DFT results

crystal & space group & method & result \\
\hline
Sn3Se2S4 & P-1, triclinic & MACE-MPA-0+D3(BJ) (machine-learned potential) & isotropic shear modulus μ (Hill approximation) 23.96 GPa; isotropic Young's modulus in the Voigt–Reuss–Hill (VRH) scheme 59.36 GPa; ν_H 0.239 \\
Al2InP2As & Cm, monoclinic & MACE-MPA-0 (machine-learned potential) & isotropic shear modulus μ (Hill approximation) 35.77 GPa; isotropic Young's modulus in the Voigt–Reuss–Hill (VRH) scheme 93.70 GPa; highest Γ-point phonon frequency of the simulation cell 410.5 cm⁻¹; enthalpy of mixing ΔH_mix from the Cm end members In3P2As and Al3P2As 19.91 meV per atom \\
Cs2Li2BrCl3 & P-4m2, tetragonal & revPBE+D3(BJ) & isotropic shear modulus μ (Hill approximation) 7.65 GPa; isotropic Young's modulus in the Voigt–Reuss–Hill (VRH) scheme 19.91 GPa; highest Γ-point phonon frequency of the simulation cell 390.9 cm⁻¹; ν_H 0.302 \\
SrCd3F8 & Pm-3m, cubic & PBEsol & isotropic shear modulus μ (Hill approximation) 29.52 GPa; isotropic Young's modulus in the Voigt–Reuss–Hill (VRH) scheme 80.57 GPa; highest Γ-point phonon frequency of the simulation cell 388.6 cm⁻¹; enthalpy of mixing ΔH_mix from the Fm-3m end members CdF2 and SrF2 17.30 meV per atom; ν_H 0.364; v_L (polycrystal) 4.891 km s⁻¹ \\